r2SCAN+D4 predicts that BiInSb2O6 (Pc) (remark: doubtful: it includes the strain energy of another functional's geometry) has an enthalpy of mixing ΔH_mix from the Pna21 end members BiSbO3 and InSbO3 of 25.75 meV atom⁻¹.